DFT results

- triclinic PdPtSe2O6 (P-1), -3% uniaxial strain along [001], other dimensions held: r²SCAN+rVV10 hole conductivity effective mass (directional harmonic mean) 1.976 m_e
- Fe3RhPt2 (P3m1), on the lattice of Ru3RhPt2: DFT-HSE06 net magnetization 1.88 μB per atom